First-principles data

According to GGA-PBEsol, Ge2HfO8Ti in I-4 has a frequency of the highest optical mode at Γ in the computed cell of 777.7 cm^-1 and a ΔH_mix relative to HfGeO4 (I41/a) and TiGeO4 (I41/a) of 14.06 meV atom⁻¹.